First-principles data

With MACE-MPA-0 (machine-learned potential), we obtain for PdCu2Al3 in P4/mmm (+1.6% biaxial strain in the (001) plane) a volume of 13.8 Å³/atom.

Calculations on triclinic ordered CsAl₀.₅In₀.₅C₂O₆ in P-1 (same cell size and shape as Cs₂AlGaC₄O₁₂) with HSE06 hybrid DFT (remark: doubtful) yield a hole mass (harmonic mean over directions) of 3.782 m_e.

With rVV10, we obtain for monoclinic Al₃P₂As in C2/m (ordered, space group C2/m) a density of states within about 0.4 eV of the Fermi level of 0.338 states/eV per atom.

With mBEEF, we obtain for cesium sodium scandium chloride double perovskite in Fm-3m ((001) biaxial strain, ε = -2%) (remark: doubtful: the result may have an error that comes from the set-up or the analysis) an electron effective mass of 3.74 m_e.

With PET-OMat-S+D3(BJ) (machine-learned potential), we obtain for tetragonal SnMnNa₂S₄ in I-4 (remark: doubtful: it relaxed to a cell whose proportions differ from the given one's by over 8%) a volume of 23.8 Å³/atom.

Calculations on YMnFeSi2 in F222 with PET-OMat-S (machine-learned potential) yield a volume of 15.3 Å³/atom.

With PET-MAD-S 1.6+D3(BJ) (machine-learned potential), we obtain for orthorhombic carbon ditelluride in Pbcn a volume of 33.2 Å³/atom.

With DFT (PBEsol), we obtain for rhombohedral Al₄Pt₂V in R-3m (remark: not the ground state) a density of states within about 0.4 eV of the Fermi level of 0.500 states/eV per atom, a shear modulus (Hill average) of 80.26 GPa, a Young's modulus (Hill average) of 206.0 GPa, an elastic constant C11 of 283.5 GPa, an elastic constant C12 of 114.6 GPa and an elastic constant C13 of 86.90 GPa.

With DFT (PBEsol), we obtain for rhombohedral BiTiPb₂Se₆ in R-3 a formation energy of -0.49 eV/atom.

Calculations on orthorhombic Fe₂CrSi₃ in Cmmm with DFT-LDA (remark: doubtful: it relaxed to a cell whose proportions differ from the given one's by over 8%) yield a bulk modulus of 213 GPa.

With TM, we obtain for trigonal WMnSrO₆ in P312 a largest spin moment on one atom of 2.725 μB.

Calculations on tetragonal Ga₂Rh₄CrCd in P4/mmm with HISS yield a calculated band gap of 0.00 eV.